Calculated properties

[HISS + transition-state theory with r2SCAN prefactors] H interstitial in low-density amorphous InGaZnO4 (5.24 g/cm³), number of atoms: 168, sample index: 5 (remark: a learned potential made the glass; the activation energy is too high, to judge by measurements): log10 of the defect diffusion coefficient in cm²/s at 100 °C, with the Fermi level at the CBM and trapping at charge -1 = -17.3, log10 of the defect diffusion coefficient in cm²/s at 200 °C, with the Fermi level at the CBM and trapping at charge -1 = -13.9, log10 of the defect diffusion coefficient in cm²/s at 300 °C, with the Fermi level at the CBM and trapping at charge -1 = -11.7, log10 of the defect diffusion coefficient in cm²/s at 400 °C, with the Fermi level at the CBM and trapping at charge -1 = -10.1